First-principles data

Calculations on a-Al2O3/a-InGaZnO4 interface with a nearby oxygen vacancy (z = 1.2 Å into a-Al2O3 (z = 0 at interface 1), bonding neighbors: 2 Al, 1 Ga) with DFT-r2SCAN (remark: one site in one model; shallow levels aren't counted; includes a wider rearrangement of the stack; a lower structure may be missing) yield a stable charge across the gap of amorphous InGaZnO4 of 2 e. With HSE06 at r2SCAN's lattice, we obtain for the tin-nitrogen pair (Sn_Hf–N_i) in monoclinic hafnia (space group P2_1/c) (charge state +2, C1 symmetry) a mean distance from N to 2 O neighbours (for the defect's N) of 1.347 Å.